Computed values

Sb₂TeSe₂ (R3m) | r2SCAN with spin-orbit coupling | r2SCAN spin splitting at the valence band maximum 112 meV | r2SCAN spin splitting at the conduction band minimum 318 meV | linear-in-k spin-splitting parameter of the conduction band edge from r²SCAN 3.66 eV Å | Rashba-like share of the spin pattern at the bottom of the conduction band (r2SCAN meta-GGA) 100 % | single-axis share of the spin texture at the conduction band minimum in r²SCAN 50 %
PtThTe2 (P3m1) | r2SCAN with spin-orbit coupling | r2SCAN spin splitting at the valence band maximum 20 meV | r2SCAN k-linear spin-splitting coefficient at the VBM 0.15 eV Å | Rashba character of the spin texture around the valence band maximum in r²SCAN 0.00 % | r2SCAN spin splitting at the conduction band minimum 124 meV | valley splitting at the valence band maximum (r2SCAN) 0.000 meV